crystal & space group & case & theory & work function [eV] \\
\hline
Ni-Cu-Al compound NiCuAl & P3m1 & (11$\bar{2}$0) facet, 6.6 Å film & PBE & 4.18 \\
(010)-oriented B33 ZrNi surface & - & 4.9 Å film & LDA & 3.73 \\